LaAcF$_{6}$ [P-6m2] by r2SCAN -> crystal density 6.89 g/cm3, decomposition energy ΔE$_{d}$ (compound minus competing phases) 24 meV/atom, cohesive energy (E$_{coh}$) 6.11 eV/atom
ScRh$_{6}$P$_{4}$ [P-6m2] by r2SCAN -> crystal density 8.58 g/cm3, decomposition energy ΔE$_{d}$ (compound minus competing phases) 54 meV/atom, cohesive energy (E$_{coh}$) 5.51 eV/atom, Fermi-level density of states 0.41 per eV per atom
PdGaO$_{2}$ [P6$_{3}$/mmc] by r2SCAN -> crystal density 7.66 g/cm3, decomposition energy ΔE$_{d}$ (compound minus competing phases) 22 meV/atom, cohesive energy (E$_{coh}$) 4.58 eV/atom, Fermi-level density of states 0.11 per eV per atom
Li2ZnBr4 [Pmn21] by r²SCAN+rVV10 -> crystal density 3.56 g/cm3, cohesive energy (E$_{coh}$) 2.96 eV/atom